Simulation summary

cubic rubidium sodium thallium fluoride (Rb2NaTlF6) (Fm-3m), Pb substituting for Tl (PbTl), 1 in 4 | GGA-PBEsol (remark: doubtful: the cell isn't fully relaxed) | substitution energy -0.3 eV
monoclinic intermetallic Ca5Al4 (C2/m) | r²SCAN+rVV10 | density of states within about 0.4 eV of the Fermi level 0.667 states/eV per atom